Calculated properties

Q: What does SCAN+rVV10 give for tetragonal Hf4GeSi (space group I422)?
A: The density of states within about 0.4 eV of the Fermi level is 0.418 states/eV per atom.

Task: estimate the r2SCAN+D3(BJ) result for a neutral sulfur-on-molybdenum antisite (S_{Mo}) (next to 5 S and 1 Se) in monoclinic TiMo3S7Se (space group Pm) (24 atoms/cell).
Answer: density of states within about 0.4 eV of the Fermi level 0.389 states/eV per atom